Computed values

rutile SnO2 (301)[010] symmetric tilt grain boundary by DFT-r2SCAN (remark: not checked against measurements) -> grain boundary energy 0.371 J m⁻², grain-boundary free volume per unit area 0.17 Å
Σ9 (221)[1-10] symmetric tilt grain boundary in L12 Al3Sc by RPBE (remark: not checked against measurements) -> grain boundary energy 0.778 J m⁻²
the Σ75 (7-51)[11-2] symmetric tilt grain boundary in diamond-cubic Si by DFT-HSE06 (remark: not checked against measurements) -> grain boundary energy 0.498 J m⁻²
(211) twin boundary in θ-CuAl2 by DFT-r2SCAN (remark: not checked against measurements; may include another fault beside the boundary) -> grain boundary energy 0.283 J m⁻², interface excess volume per area 0.00 Å